Calculated properties

We ran Boltzmann equation in PET-MAD, on a structure that the potential relaxed and DFT didn't on Mg$_2$ZnTe$_3$ (Cc) (temperature: 300) and found that its relative contribution of four-phonon processes to the scattering of heat-carrying modes at 300 K, from the Boltzmann transport equation with a machine-learned potential is 19.0 %, its MLIP-BTE mean free path Λ$_{50}$ at 50% thermal conductivity accumulation at 300 K is 208.1 nm, its a-axis lattice thermal conductivity at 300 K (BTE, machine-learned potential) is 11.28 W/(m K), its lattice contribution to the thermal conductivity along b at 300 K (Boltzmann transport, ML interatomic potential) is 9.10 W/(m K) and its lattice thermal conductivity κ$_L$ in the c direction at 300 K from the phonon BTE with a machine learning interatomic potential is 11.69 W/(m K).